First-principles data

r²SCAN+rVV10 run on Ba₅Sb₂AsO (space group Cmc2₁) finished: n(Ba 5p) per atom summed over filled states = 5.9, band center ε_5p − E_VBM of occupied Ba states = -13.58 eV, n(Sb 5s) per atom summed over filled states = 1.8, band center ε_5s − E_VBM of occupied Sb states = -8.17 eV, n(Sb 5p) per atom summed over filled states = 4.7, band center ε_5p − E_VBM of occupied Sb states = -1.37 eV